[r2SCAN+rVV10] Pm-3m Cu3Au(100) on I-43d Y2C3(100): work of separation W_sep = 2.47 J/m2, shortest interfacial contact distance = 1.97 Å, contact potential Vc = 1.65 eV
[r2SCAN+rVV10 with HSE06 band edges] P3221 SiO2(10-10)/R-3c GaF3(01-12) heterointerface: valence band discontinuity ΔEv (positive if higher in the film) = 1.95 eV, conduction band discontinuity ΔEc (positive if higher in the film) = 2.05 eV
[r2SCAN+rVV10 with HSE06 band edges] Fm-3m MgS(100)/R-3c NaNO3(10-14) heterointerface: valence band discontinuity ΔEv (positive if higher in the film) = 2.67 eV, conduction band discontinuity ΔEc (positive if higher in the film) = 1.37 eV
[r2SCAN+rVV10] P63/mcm Ti5Si3(10-10) on a F-43m AlSb(110) substrate (remark: this method failed a lab check: work of separation): work of separation W_sep = 2.20 J/m2
[r2SCAN+rVV10] Pbcn W2C(010) on a P63/mmc LiNbO2(0001) substrate: shortest interfacial contact distance = 2.08 Å, potential step due to the interface dipole = 2.75 eV
[PBEsol] Hf2OsZn (space group Fm-3m, No. 225): shear modulus G = 62 GPa, E-modulus = 166 GPa
[r2SCAN] (130) ThNi4Al surface (space group Cmmm, No. 65), spin-unpolarized: E_surf = 2.0 J/m2
[r2SCAN+rVV10] TeO3 (space group Im-3, No. 204): calculated density = 6.09 g/cm^3, energy relative to competing phases = 48 meV/atom, cohesive energy Ec = 3.73 eV atom⁻¹ [observed: TeO3 (amorphous, α): density = 5.075 g/cm³ (289 K)]